1. Sc5Ag4In (space group P4/mmm), (110) surface, 9.6 Å film: hybrid DFT (HSE06) WF 3.76 eV
2. tetragonal Pr₂Fe₂O₃Se₂ (space group I4/mmm, #139), (100) surface plane, slab thickness = 3.9 Å: PBEsol+SOC largest local magnetic moment (spin contribution) 3.141 μB
3. monoclinic Ba₂Pd₅B₄ (space group C2/m, #12), substitutional Ga on the B site (Ga_B) (9-fold site), 1 out of 12: hybrid DFT (HSE06) DOS near EF (about ±0.4 eV) 0.234 states/eV per atom
4. CoAu₅, (101) film, thickness ≈ 11 Å, indexed as {331} in the underlying cubic cell, Ag substituted for the outermost Au: HSE12 calculated bandgap energy 0.00 eV
5. orthorhombic Fe₃Pd₅ (space group Cmmm, #65): DFT (PBEsol) DOS near EF (about ±0.4 eV) 0.854 states/eV per atom, spin polarization near the Fermi level -57.88 %, largest local magnetic moment (spin contribution) 3.130 μB
6. monoclinic CaCu₄Al₈ (space group C2/m, #12): hybrid DFT (HSE06) DOS near EF (about ±0.4 eV) 0.200 states/eV per atom
7. rhombohedral Al₈C₃N₄ (space group R3̄m, #166), substitutional Ta on the Al site (Ta_Al) (next to 3 C), 1 out of 24: DFT (PBEsol) DOS near EF (about ±0.4 eV) 0.119 states/eV per atom
8. orthorhombic ordered TiCl₁.₅I₁.₅ (space group Amm2, #38): r2SCAN+rVV10 (remark: doubtful: the cell's symmetry or starting geometry may have kept it from a lower structure) largest local magnetic moment (spin contribution) 0.003 μB
9. tetragonal Gd₂AgZn (space group P4/mmm, #123): DFT (PBEsol) net magnetic moment μ 3.66 μ_B/atom
10. spinel zinc gallate (space group Fd3̄m, #227), substitutional Ni on the Zn site (Ni_Zn), 1 out of 4: DFT (r2SCAN) (remark: doubtful: the run may have ended in a false, metastable or unconverged electronic or spin state) substitutional energy 2.31 eV
11. monoclinic Cu₂Ge₃O₈ (space group C2/m, #12), (110) surface plane, slab thickness = 9.7 Å: r2SCAN+D3(BJ)-ATM (remark: not the ground state) calculated bandgap energy 0.80 eV
12. cubic ordered W₀.₈₇₅Mo₀.₁₂₅ (space group Im3̄m, #229), neutral vacant W site (Va_W) (next to 2 Mo and 6 W), Mo-rich limit, 32-atom supercell: DFT (LDA) (remark: doubtful: it includes the strain energy of another functional's geometry) formation energy 3.77 eV
13. A15 Ti₃Ir, substitutional Re on the Ti site (Re_Ti), 1 out of 24: vdW-DF3-opt2 DOS near EF (about ±0.4 eV) 1.263 states/eV per atom
14. hexagonal Fr₃As (space group P6₃/mmc, #194), (0001) surface plane, slab thickness = 17.0 Å: DFT (PBEsol) surface energy σ 0.14 J/m2
15. MnAg7AuCu2 (space group Cm): DFT (r2SCAN) average volume per atom 16.1 Å^3/atom
16. hexagonal NaBC (space group P6₃/mmc, #194), (112̄0) surface plane, slab thickness = 7.0 Å: DFT (r2SCAN) calculated minimum vertical band gap 1.395 eV
17. monoclinic HfPtSe₃Te (space group C2/m, #12), sheet, layer count 2: r2SCAN+rVV10 WF 4.80 eV
18. trigonal TiPtTe₄ (space group P3̄m1, #164), substitutional Sb on the Pt site (Sb_Pt), 1 out of 4: r2SCAN+D3(BJ) DOS near EF (about ±0.4 eV) 0.463 states/eV per atom
19. Hf2SiGeO8 (space group I-4m2): SevenNet-0 (machine-learned potential) Voigt–Reuss–Hill shear modulus 89.43 GPa, E_VRH 234.3 GPa, stiffness matrix element C11 365.7 GPa, stiffness matrix element C12 84.06 GPa, stiffness matrix element C13 133.9 GPa, stiffness matrix element C33 434.6 GPa
20. GaB3N3P (space group P3m1), (11-20) surface, 4.3 Å film: PET-OMAD-S (machine-learned potential) surface energy σ 0.87 J/m2
21. tetragonal BaLaRu₂Ge₂ (space group P4mm, #99): LAK DOS near EF (about ±0.4 eV) 0.598 states/eV per atom
22. Ga5AlP4Sb2 (space group Cm): hybrid DFT (HSE06) calculated bandgap energy 0.63 eV
23. CaMnSb2 (space group P4/nmm), (101) surface, 11.9 Å film: DFT (PBEsol) (remark: not the ground state) WF 4.20 eV
24. tetragonal Au₂Cu₂SnSb (space group I4mm, #107), neutral vacant Au site (Va_Au) (next to 1 Au, 4 Cu, 4 Sb and 1 Sn), 30-atom cell, μi = μi(pure element): PET-OMAD-S (machine-learned potential) formation energy 0.79 eV
25. monoclinic Hf₂PdSi₂ (space group C2/m, #12), (100) surface plane, slab thickness = 4.5 Å: DFT (PBEsol) DOS near EF (about ±0.2 eV) 0.674 states/eV per atom
26. trigonal TlMnSbI₆ (space group P312, #149): SOGGA largest local magnetic moment (spin contribution) 4.345 μB
27. rhombohedral Mg₂SbAsSe₆ (space group R3, #146): DFT (LDA) ΔEf -0.46 eV/atom
28. Cr3GaTiSe8 (space group R3m), neutral Ga interstitial, 26-atom cell: r2SCAN+rVV10 (remark: doubtful: the moment doesn't fit the electron count, so bands are partly filled on this k-mesh) calculated occupied-unoccupied gap 0.000 eV
29. orthorhombic Ti₃Se (space group Cmcm, #63), (010) surface plane, slab thickness = 4.7 Å: mBEEF (remark: doubtful: it includes the strain energy of another functional's geometry) surface energy σ 1.89 J/m2
30. Y8Al (space group I4/mmm): DFT (PBEsol) average volume per atom 28.9 Å^3/atom
31. tetragonal ordered Cs₀.₈K₀.₂Au (space group P4/mmm, #123): WC harmonic average of the effective mass of holes over crystal directions 0.123 m₀, Voigt–Reuss–Hill shear modulus 9.78 GPa, stiffness matrix element C11 21.70 GPa, stiffness matrix element C33 26.56 GPa, Voigt-Reuss-Hill Poisson ratio ν_VRH 0.259
32. orthorhombic La₅Pt₂Sn (space group Fmmm, #69), substitutional Y on the La site (Y_La) (3-fold site), 1 out of 20: rev-vdW-DF2 (remark: doubtful: it includes the strain energy of another functional's geometry) substitutional energy -0.08 eV